When a freestanding (101)-oriented Hf0.5Zr0.5O2 thin film 8 cation layers thick, cut from the ferroelectric orthorhombic Pca2_1 phase (polar axis c, Hf and Zr in alternate planes, with 1 × (O added as a peroxide) on each face per 37 Å² cell) is calculated with r2SCAN+rVV10 (remark: not checked against measurements; it may have no barrier to the lower form; only metastable), the effective coordination number in cation layer 7 (counted from the polarization's positive face) is 6.0 and the effective coordination number in cation layer 8 (counted from the polarization's positive face) is 5.8.

When a free-standing (011) slab of nonpolar orthorhombic (Pbcn) HfO2 with 8 cation layers (indexed on a 4.9 × 5.7 × 5.2 Å cell, with 2 H2O taken up on each face per 38 Å² cell) is calculated with r2SCAN+rVV10 (remark: not checked against measurements; sensitive to the arrangement of H), the effective coordination number in cation layer 7 (counted from the face with the higher vacuum level) is 5.8 and the effective coordination number in cation layer 8 (counted from the face with the higher vacuum level) is 5.2.